DFT results

- the aqueous cleavage of the Ga-As bond of Ga(OH)2(H2O)-AsH2 (a cluster model of GaAs) by H3PO4, 3 further explicit waters, etchant at 1 mol/L, a path on which the metal first binds the new group: PBE0-D3(BJ)/SMD//B3LYP-D4 (remark: this method missed its lab check; includes the metal's uptake of water; the metal may hold too few waters) Gibbs energy of the second intermediate relative to the separated reactants (with the bond whole and a new group other than water on the metal, 25 °C) 1.3 kJ/mol
- the aqueous cleavage of the In-As bond of In(OH)2(H2O)-AsH2 (a cluster model of InAs) by HBr, 3 further explicit waters, etchant at 1 mol/L, its parts already together, a path on which the metal first binds the new group: r2SCAN-D4/SMD//B3LYP-D4 (remark: this method missed its lab check; includes the metal's uptake of water; the metal may hold too few waters) Gibbs energy of the second intermediate relative to the separated reactants (with the bond whole and a new group other than water on the metal, 25 °C) -26.0 kJ/mol, Gibbs energy of the product complex relative to the separated reactants (25 °C) -22.9 kJ/mol